Calculated properties

ωB97X-D3(BJ) predicts that the abstraction RhH(PF3)4(g) + H(g) → Rh(PF3)4(g) + H2(g) has a Hirshfeld charge q(Rh) in the first product of -0.02 e, an internuclear distance R(H–H) of the bond created in the second product of 0.76 angstrom and a Mayer bond order of the newly formed hydrogen–hydrogen bond in the second product of 1.00.